Calculations on CuGaI₂Br₂ (P1) with r2SCAN+rVV10 yield an EFG Vzz (Cu) of -0.70 ×10²¹ V/m², a copper electric field gradient (EFG) asymmetry parameter of 0.13, a Cu quadrupolar coupling constant CQ (absolute value) of 3.71 MHz, a Cu NQR frequency ν_NQR (highest line) of 1.86 MHz, an EFG Vzz (Ga) of 0.54 ×10²¹ V/m² and a gallium electric field gradient (EFG) asymmetry parameter of 0.52.